Task: estimate the r²SCAN+rVV10 result for TiGe (space group P-6m2) (on the lattice of SnGe).
Answer: net magnetic moment 0.25 μB/atom